r2SCAN predicts that VHfO4 (space group No. 7) has a lattice constant a of 4.865 Å, a lattice constant b of 4.911 Å, a lattice constant c of 5.314 Å, a density of 7.718 g/cm³, a mean distance to the nearest neighbour of 1.895 Å and a β of the conventional cell of 96.01 °.
r²SCAN+rVV10 predicts that Mg3CaCl8 (space group No. 12) has a calculated band gap of 6.01 eV.
PW91 gives L12 Ni3Cu a density of states within about 0.4 eV of the Fermi level of 1.287 states/eV per atom, a spin polarisation near the Fermi level of -44.14 % and a largest spin moment on one atom of 0.456 μB.
SevenNet-0 (machine-learned potential) gives Ga3Ni2 (space group No. 164) an energy of formation of -0.40 eV per atom.
r2SCAN predicts that WTiO5 (space group No. 31) has a volume of 13.2 Å³ per atom.
HSE06@PBE gives a (110)-oriented B1 LiF surface (12.9-Å-thick slab) a calculated smallest direct gap of 8.046 eV. Measurements on bulk LiF (Fm-3m) find a band gap of 13.7 eV (single crystal, direct).
LDA predicts that Y substituting for Li in Li (space group Im-3m) (1 in 54) has a density of states within about 0.4 eV of the Fermi level of 0.534 states/eV per atom.
MEAM (force field) predicts that a (111)-oriented Cu3Co surface (space group No. 221) (8.2-Å-thick slab) has a surface energy of 1.28 J/m².
rigid-ion Morse (force field) gives Sn4SiGe3O16 (space group Pmm2) a volume of 10.6 Å³ per atom.
r²SCAN+rVV10 predicts that an iron-on-tungsten substitution in 2H-WS2 (1/8 substitution) has a substitution energy of 3.07 eV.
rSCAN predicts that a (001)-oriented InCl surface (space group No. 63) (6.7-Å-thick slab) has an ionization potential of 5.44 eV.
PBE predicts that Si6Ge5Sn (space group No. 156) has a bulk modulus of 68 GPa.
HSE06@PBE predicts that a (001)-oriented tetragonal InLiO2 surface (9.5-Å-thick slab) has an ionization potential of 6.45 eV.
PBE predicts that an antimony-on-tellurium substitution in Hg3Te2Br2 (space group No. 199) (1/8 substitution) (remark: doubtful) has a calculated widest gap near the Fermi level of 0.838 eV. In experiments on undoped Hg3Te2Br2 (cubic, I213), the band gap is 2.7 eV.
PBEsol predicts that a neutral vacancy on the strontium sublattice in ordered Sr0.5Ca0.5F2 (space group No. 123) (48-atom supercell) has a net spin moment of the cell of 2 μB and a largest spin moment on one atom of 0.172 μB.
PET-OMat-S (machine-learned potential) predicts that a germanium-on-gallium substitution in AlGa2As3 (space group No. 44) (1/10 substitution) has a substitution energy of 0.97 eV.